Formula  Space group  Functional  Relative contribution of polar optical phonons to hole scattering in the pure crystal at room temperature [%]
Mg$_{2}$Zn$_{3}$SeS$_{4}$  I$\bar{4}$m2  AMSET (r2SCAN's bands fitted to HSE06's, with spin-orbit coupling)  82